First-principles data

We ran HSE06 on palladium-site cadmium in Au4Pd2Ca in I4/mmm, No. 139 (1 in every 8 substituted) and found that its energy of substitution is -0.4 eV.
We ran r²SCAN+SOC on niobium-site tungsten in Nb4Sr3O12 in Im-3, No. 204 (1 in every 8 substituted) and found that its energy of substitution is 2.4 eV.
When Nb2FeO6 in C2/m, No. 12 is calculated with SevenNet-0 (machine-learned potential), the bulk modulus K is 112 GPa.
When TiNbAl in P63/mmc is calculated with PBEsol, the lowest optical-branch frequency at the BZ center (negative for an imaginary mode) is 115.8 1/cm.